{"formula": "ZrCuAl2", "sg": "#123", "xc": "r²SCAN", "quadrupole coupling size (Cu) [MHz]": 18.2, "highest NQR line (Cu) [MHz]": 9.09, "field gradient Vzz (Al) [×10²¹ V/m²]": 2.69, "field gradient's asymmetry (Al)": 0.03, "quadrupole coupling size (Al) [MHz]": 9.52, "highest NQR line (Al) [MHz]": 2.86}
{"formula": "Mg2CoZn", "sg": "Imm2", "xc": "r²SCAN", "quadrupole coupling size (Zn) [MHz]": 7.14, "highest NQR line (Zn) [MHz]": 1.98}
{"formula": "CaScIn4O8", "sg": "R3m", "xc": "r²SCAN", "quadrupole coupling size (Sc) [MHz]": 11.0, "highest NQR line (Sc) [MHz]": 2.35}
{"formula": "ZrTiAuIn", "sg": "#99", "xc": "r²SCAN", "quadrupole coupling size (Ti) [MHz]": 11.5, "highest NQR line (Ti) [MHz]": 2.46, "field gradient Vzz (In) [×10²¹ V/m²]": -13.9, "field gradient's asymmetry (In)": 0.00, "quadrupole coupling size (In) [MHz]": 259, "highest NQR line (In) [MHz]": 43.1}